DFT results

* CeY2Pb7 (space group Cmmm): r2SCAN number of electrons in occupied 5d states per Ce atom 2.2, occupied Ce 5d band centre relative to E$_F$ -2.58 eV, number of electrons in occupied 4f states per Ce atom 1.2, occupied Ce 4f band centre relative to E$_F$ -0.47 eV, number of electrons in occupied 4d states per Y atom 2.1, occupied Y 4d band centre relative to E$_F$ -2.05 eV
* Pt6GaSn (space group I-42m): r2SCAN number of electrons in occupied 5s states per Sn atom 1.4, occupied Sn 5s band centre relative to E$_F$ -8.17 eV, number of electrons in occupied 5p states per Sn atom 2.4, occupied Sn 5p band centre relative to E$_F$ -5.47 eV
* tetragonal uranium platinum copper silicide U$_2$PtCu$_3$Si$_4$ (space group P$\bar{4}$m2, #115): r2SCAN number of electrons in occupied 6d states per U atom 2.9, occupied U 6d band centre relative to E$_F$ -3.39 eV, number of electrons in occupied 5f states per U atom 2.9, occupied U 5f band centre relative to E$_F$ -0.61 eV, number of electrons in occupied 5d states per Pt atom 9.0, occupied Pt 5d band centre relative to E$_F$ -4.41 eV
* tetragonal calcium nickel gallium germanide CaNiGa$_3$Ge (space group I4mm, #107): r2SCAN number of electrons in occupied 3d states per Ni atom 8.9, occupied Ni 3d band centre relative to E$_F$ -2.37 eV, number of electrons in occupied 4s states per Ga atom 1.2, occupied Ga 4s band centre relative to E$_F$ -6.44 eV, number of electrons in occupied 4p states per Ga atom 2.2, occupied Ga 4p band centre relative to E$_F$ -3.70 eV